| Compound | Symmetry | Case | Method | Result |
|---|---|---|---|---|
| zirconium tin sulfide ZrSnS4 | - | two-dimensional (2D) nanosheet | PBE | ionization potential 6.58 eV |
| copper barium hydride CuBaH3 | Pm-3m, No. 221 | - | LDA | volume 11.1 Å³ per atom |
| FeCo2Pt | P2/m | - | optB86b-vdW | net magnetic moment 1.60 μB per atom |
| GeAsSe | - | two-dimensional (2D) nanosheet, uniaxially strained in-plane by -1%, normal to a shortest lattice vector | PBE | lowest optical phonon at the zone centre (negative if imaginary) 26.91 cm⁻¹ |